Computed values

1. clean Cu(111), reaction HfCp(NMe2)3 → Hf(C5H5)(NMe2)2* + NMe2* (HfCp(NMe2)3 = (cyclopentadienyl)tris(dimethylamido)hafnium) at a full inhibitor layer of 1-hexyne (bound by BuCCH → C6H9* + ½ H2; 6.1 per nm²), less one molecule per cell,, slab cell with a surface area of 1.48 nm²: rev-vdW-DF2//r2SCAN+rVV10 (remark: not checked against measurements; a surface atom is drawn up, over an unknown barrier; from a constrained structure, not a true saddle) transition-state energy (relative to the separated reactants) 3.90 eV, activation barrier (from the adsorbed state) 4.50 eV, shift of the transition-state energy by the inhibitor (inhibited less uninhibited surface, each at its best site) 4.09 eV
2. amorphous SiO2 with 2.1 OSiMe3 and 2.1 OH per nm², recoil ejection of CH3 from the surface, single trajectory, recoil energy 4.962 eV, whole CH₃ group kicked along the outward surface normal, 1 C–Si bond to the surface, group's C atom 0.92 Å below the topmost atom, 1.45 nm² cell, 0 K: r2SCAN molecular dynamics (remark: a learned potential made the glass) force pulling the CH3 back (at 6.7 fs) 2.94 eV/Å, force pulling the CH3 back (at 14.48 fs) 2.86 eV/Å, force pulling the CH3 back (at 25.83 fs) 2.16 eV/Å, force pulling the CH3 back (at 40.74 fs) 0.83 eV/Å, force pulling the CH3 back (at 63.24 fs) 0.38 eV/Å
3. gas-phase dissociation Sn(OtBu)2 → Sn(OtBu) + OtBu: r2SCAN-D4//ωB97X-D3(BJ) (remark: not checked against measurements) bond dissociation energy at 0 K 3.43 eV
4. Ga₂O₃ in the amorphous phase, O atom (bonded to 3 Ga at 1.91 to 2.02 Å), defect-free, melt-quenched sample 2: r2SCAN with semicore states (remark: such values missed their lab check; a learned potential made the glass) quadrupole coupling C_Q of ¹⁷O 5.50 MHz
5. gaseous Ga(NMe2)⁺, doublet, cation of: (dimethylamido)gallium: ωB97X-D3(BJ) Ga-N distance 2.180 Å
6. gas-phase dissociative ionization e⁻ + ZrCpBr2 → ZrCpBr + Br⁺ + 2 e⁻: ωB97M-V//ωB97X-D3(BJ) (remark: not checked against measurements) thermochemical threshold energy at 0 K 16.13 eV
7. diamond-cubic germanium, As at a substitutional site paired with C at a substitutional site (As(Ge)–C(Ge)), at the measured lattice, charge -1, atom: As with 3 Ge at 2.46 to 2.47 Å and 1 C at 3.04 Å, part of the defect: DFT-r2SCAN Bader charge of As (ground state) -0.28 e
8. decomposition of surface-bound Al(CH₃)Cl₂ to surface-bound AlCl₂ and CH₃ on aluminum-terminated Al₃Ta(110): r2SCAN+rVV10//rev-vdW-DF2 (remark: the same calculation in rev-vdW-DF2 missed its lab check; the saddle has no imaginary mode on a rigid slab) activation barrier from the adsorbed reactant 0.85 eV, energy of the transition state relative to the gas-phase reactant -1.29 eV
9. aqueous conversion of [TiO(CH4N2O)(OH)2(H2O)2] (distorted octahedral, singlet, ligand bound by 1 carbonyl O) to [TiO(CH4N2O)(OH)2] (tetrahedral, singlet, ligand bound by 1 carbonyl O), balanced by liquid water; ligand, in any protonation state: urea: ωB97M-V/SMD//B3LYP-D4 with no outer waters (remark: not checked against measurements) standard Gibbs energy change at 25 °C -4.8 kJ/mol
10. Al_Hf in the Pt(111)/m-HfO₂(010)/Pt(111) stack, interface 1, m-HfO₂ side, 3.1 Å from the electrode's surface plane, site bonded to 7 O, 9.4×10¹³ /cm²: LAK (remark: one site in one model; the defect moves or rebonds away from this site; run without spin) number of Bader electrons that the electrode gains from the defect -0.50, Bader charge of the Al atom 2.60 e
11. tetragonal molybdenum disilicide (MoSi₂) (I4/mmm), free-standing 0.78 nm thick (001) film, 6-atomic-layer slab, Si-terminated on both sides, unrelaxed spacing of 1.29 Å to the subsurface Mo layer, ordered N adlayer of 9.7 atoms/nm² on the top surface: DFT-r2SCAN height of N above the film's highest atom 0.57 Å, shortest distance from adsorbed N to Si 1.70 Å
12. SiCl3N(C(CH3)(NCH3))(CH3) adsorbed on Ru/Si-terminated CsCl-type RuSi(110): rev-vdW-DF2 (remark: this method missed its lab check; an adsorbed state has a lower form, perhaps behind a barrier; a lower, chelated state may have been missed) adsorption energy (negative if bound) -0.62 eV, formation energy (against CH4(g), NH3(g), SiH4(g), HCl(g) and H2(g)) 0.84 eV
13. gaseous Ga(GeH3)Cl, name: chloro(germyl)gallium: ωB97M-V//ωB97X-D3(BJ) (remark: not checked against measurements) adiabatic ionization energy (the cation is rearranged) 6.22 eV
14. O interstitial in an amorphous Ga-Zn mixed oxide (Ga:Zn = 5:1 by moles of metal), site relaxing to a peroxide at q = 0, d(O–Ga) = 2.00 Å and d(O–Zn) = 2.32 Å on the first O, d(O–Ga) = 1.89, 1.93 Å on the second: DFT-HSE06 (remark: a learned potential made the glass; not checked against measurements, and a related check on crystals missed; a single hole may be bound too weakly; one site in one model) effective correlation energy U -1.16 eV
15. the gas-phase reaction GeH3(OMe) → GeH4 + HCHO: ωB97M(2)//PBE0-D3(BJ) (remark: not checked against measurements) reaction enthalpy at 298 K 102.5 kJ/mol
16. clean Mo(110), surface Mo atom (bonded to H and 10 Mo; level with the adsorbate-free surface's top heavy atom; one of 2 alike) beside reacted SiH3(NiPr2) (split into C6H16NSi (on Mo) and H (on Mo)), θ = 0.89 nm⁻²: r2SCAN+rVV10 (remark: other products may be lower) bond length Mo-H 1.93 Å, shortest bond length Mo-Mo 2.66 Å, longest bond length Mo-Mo 3.14 Å
17. cubic indium phosphide (InP) (F-43m), Ca on In's site at the intrinsic stacking fault on (111), charge state -1, relative to its bulk site on the lower-energy side of the polar fault: PBEsol on rescaled r2SCAN geometries (VASP) (remark: not checked against measurements; uncertain by about 0.005 eV from the potential step across the fault) site energy (0.4 Å from the fault's middle towards the cation face, in hexagonal stacking) -0.060 eV, site energy (3.0 Å from the fault's middle towards the anion face, in hexagonal stacking) -0.038 eV
18. Co at the Σ5 (310)[001] symmetric tilt grain boundary in fcc Ir, most stable site, one solute atom per 0.94 nm²: DFT-r2SCAN shortest Co-Ir distance from the solute 2.45 Å, Bader charge of the Co solute 0.56 e, Hirshfeld magnetic moment of the Co solute 1.94 μB, Voronoi volume of the Co solute 14.3 Å³
19. CuAl2 (I4/mcm), free-standing 0.57 nm thick (110) film, 5 atomic layers, both faces Al-terminated and cut 1.35 Å above the next Al layer, with 4.9 O atoms/nm² adsorbed in an ordered layer on the top face: DFT-r2SCAN relaxed interlayer spacing (layers 1 and 2 from the top) 1.597 Å, relaxed interlayer spacing (layers 2 and 3 from the top) 0.499 Å, relaxed interlayer spacing (layers 3 and 4 from the top) 0.986 Å
20. the gas-phase dissociative ionization e⁻ + Me2CO → CH3C(O)CH2⁺ (rearranged) + H + 2 e⁻, parent molecule: acetone: PBE0-D3(BJ)//ωB97X-D3(BJ) thermochemical threshold energy at 0 K 10.82 eV
21. H-transfer step from adsorbed CH₃CH₂OH to the Rh(111) surface, CH₃CH₂OH* → CH₃CHOH* + H*: optB88-vdW//rev-vdW-DF2 (remark: the same calculation in rev-vdW-DF2 missed its lab check) activation barrier from the adsorbed reactant 0.77 eV, energy of the transition state relative to the gas-phase reactant -0.04 eV
22. single gas-phase pair of neutral Ne and P atoms, lowest-lying state found, measured from the free-atom dissociation limit: scalar-relativistic ωB97M-V (remark: not checked against measurements) interaction energy (0.8 Å apart) 86.91 eV, interaction energy (0.9 Å apart) 51.83 eV, interaction energy (1 Å apart) 31.92 eV, interaction energy (1.1 Å apart) 20.35 eV, interaction energy (1.2 Å apart) 13.45 eV, interaction energy (1.3 Å apart) 9.229 eV
23. H-elimination step cyclo[CH(CH₂CH₃)CH₂CH₂CH₂CH₂]* → cyclo[C(CH₂CH₃)CH₂CH₂CH₂CH₂]* + H* on an Ru(10-15) slab: RPBE//rev-vdW-DF2 (remark: not checked against measurements) reaction energy (each species adsorbed separately) -0.06 eV
24. cubic nickel monoaluminide (NiAl) (Pm-3m), substitutional Cu on the Ni site (Cu(Ni)): PBEsol on r2SCAN geometries (remark: not checked against measurements) solution energy (against bulk Cu and bulk Ni) 0.79 eV